[LDA] Pb2Sn2HgS5 [Cm]: CBM effective mass = 0.29 m_0
[BEEF-vdW] Cu2ZrS3 [P21/m]: CBM effective mass = 0.77 m_0
[r2SCAN] RbAgS₃ [C2/c]: CBM effective mass = 0.49 m_0
[r2SCAN] Al₂GeTe [I-42d] (remark: doubtful): CBM effective mass = 0.33 m_0
[r²SCAN+rVV10] Zr2Sn2S7Se [Pm], sheet, 1 layer: CBM effective mass = 0.37 m_0
[vdW-DF-cx] Hf₂Pt₂InSb [I-42d] (remark: doubtful): CBM effective mass = 0.75 m_0
[r²SCAN+D3(BJ)] WSSe [Pnma], sheet, layer count 1: CBM effective mass = 0.31 m_0
[r2SCAN] Ca7PbO4Po4 [I-42m]: CBM effective mass = 0.43 m_0
[LDA] YScAlInN₄ [Cm]: CBM effective mass = 0.48 m_0
[TM] NaTlCl₄ [I4₁/a]: CBM effective mass = 0.47 m_0
[PBEsol] SrZnBiH [P3m1]: CBM effective mass = 0.04 m_0
[r2SCAN] SnGeSTe [Pm], sheet, 2-layer slab: CBM effective mass = 0.19 m_0
[HLE17] Na₄CdHgSn₂Se₈ [P-42m]: CBM effective mass = 0.29 m_0
[vdW-DF] LaY2Ga3N6 [C2]: CBM effective mass = 0.72 m_0
[PBEsol] wurtzite aluminum arsenide: CBM effective mass = 0.29 m_0; vs lab value: AlAs (zincblende, F-43m): electron mass = 0.35 m_e (X minimum)
[r2SCAN] ordered FrBr₀.₄I₀.₆ [C2/m]: CBM effective mass = 0.33 m_0
[EV93] MgIn₂Po₄ [I-42m]: CBM effective mass = 0.05 m_0
[PBEsol] Cs₄CrSe₂S₂ [C2] (remark: doubtful): CBM effective mass = 2.09 m_0
[PBEsol] lonsdaleite (carbon): CBM effective mass = 0.37 m_0; vs lab value: C (diamond, Fd-3m): electron mass = 0.386 m_e (single crystal, conductivity, time-resolved cyclotron resonance)
[PBEsol] ordered Ga₀.₂Al₀.₈N [I4/m]: CBM effective mass = 0.44 m_0
[rev-vdW-DF2] Bi₃GaS₃Te₂Se [Pm]: CBM effective mass = 0.39 m_0
[HSE06+D3(BJ)] CuS₂C₂O₆F₆ [P-1] (remark: doubtful): CBM effective mass = 7.47 m_0
[PBEsol] GaScAlN₂P [Cm]: CBM effective mass = 0.35 m_0
[r²SCAN+D3(BJ)] Bi₃Sb₅O₄S₈ [Imm2] (remark: doubtful: the gap is so narrow that the bands may be inverted): CBM effective mass = 0.26 m_0